{"formula": "RhPd8", "sg": "I4/mmm, tetragonal", "case": "+2.25% biaxial strain in the (001) plane, other dimensions held", "xc": "DFT-r2SCAN", "density of states within about 0.2 eV of the Fermi level [states/eV per atom]": 2.214, "mean in-plane stress, positive in tension [GPa]": 7.963}
{"formula": "Sr3PtIn3Sn2", "sg": "P-62m", "case": "-0.5% uniaxial strain along [0001]", "xc": "mBEEF", "density of states within about 0.2 eV of the Fermi level [states/eV per atom]": 0.369}
{"formula": "YFeGa", "sg": "P4/nmm, tetragonal", "case": "-1% biaxial strain in the (110) plane", "xc": "rMS-RPBEl", "density of states within about 0.2 eV of the Fermi level [states/eV per atom]": 0.587, "energy relative to the unstrained cell [meV/atom]": 2.689, "mean in-plane stress, positive in tension [GPa]": -1.902}
{"formula": "Sr2Pt4Ga3Al", "sg": "P-4m2, tetragonal", "case": "+1% uniaxial strain along [001]", "xc": "MGGAC", "density of states within about 0.2 eV of the Fermi level [states/eV per atom]": 0.467}
{"formula": "Au3Cu", "sg": "I4/mmm, tetragonal", "xc": "DFT-r2SCAN", "density of states within about 0.2 eV of the Fermi level [states/eV per atom]": 0.262, "mean Fermi velocity [10⁵ m/s]": 11.98, "shear modulus (Hill average) [GPa]": 17.16, "Young's modulus (Hill average) [GPa]": 49.67, "elastic constant C11 [GPa]": 164.5, "elastic constant C12 [GPa]": 160.5}
{"formula": "CaCuFeGe2", "sg": "I-4m2, tetragonal", "xc": "optB88-vdW", "remark": "not the ground state", "density of states within about 0.2 eV of the Fermi level [states/eV per atom]": 0.711, "spin polarisation near the Fermi level [%]": -27.92, "largest spin moment on one atom [μB]": 1.866}
{"formula": "Nb3TiN3", "sg": "Immm, orthorhombic", "xc": "DFT-r2SCAN", "density of states within about 0.2 eV of the Fermi level [states/eV per atom]": 0.438}
{"formula": "TaWMo2C4", "sg": "P3m1, trigonal", "case": "at 3 GPa", "xc": "DFT (LDA)", "density of states within about 0.2 eV of the Fermi level [states/eV per atom]": 0.345}